Calculated properties

amorphous InGaZnO4 of low density (4.75 g/cm³), O atom (bonded to 2 In and 2 Zn; 3.28 Å from the defect) at interstitial H (charge +1; as a hydroxyl; nearest metals Zn at 2.4 Å, In at 2.5 Å, Zn at 2.8 Å, Zn at 2.9 Å and Ga at 3.2 Å)
functional: r2SCAN
remark: such values missed their lab check; a learned potential made the glass; includes a lasting rearrangement of the glass
¹⁷O C_Q: 1.99 MHz
asymmetry parameter η of the electric field gradient tensor: 0.26